compound	symmetry	system	functional	remark	D(E) averaged from about 0.2 eV below to about 0.2 eV above EF [states/eV per atom]
(110) AgCu3 surface	P4/mmm	7.6 Å film	DFT-LDA	doubtful	0.338